Calculated properties

CaRu₂Si [No. 166] by DFT-r2SCAN => magnetization M 0.00 Bohr magnetons per atom
MgV₂B₆ [No. 166] by DFT-PBE => magnetization M 0.00 Bohr magnetons per atom
AgBiOS [P4/nmm] by DFT-PBE => magnetization M 0.00 Bohr magnetons per atom
Lu₂MgB₄O₁₀ [No. 14] by DFT-r2SCAN => magnetization M 0.00 Bohr magnetons per atom
CsTlO₂ [No. 160] by DFT-r2SCAN => magnetization M 0.00 Bohr magnetons per atom
BiNbSiO6 [P312] by DFT-r2SCAN => magnetization M 0.00 Bohr magnetons per atom
AgV₃S₆ [No. 2] by DFT-r2SCAN (remark: the magnetic order is undecided) => magnetization M 0.40 Bohr magnetons per atom
Ac₂NiMnO₆ [No. 164] by r2SCAN+U (remark: the magnetic order is undecided) => magnetization M 0.03 Bohr magnetons per atom